Calculated properties

According to HSE, Li3MnO4 (space group #31) has a calculated band gap of 3.52 eV.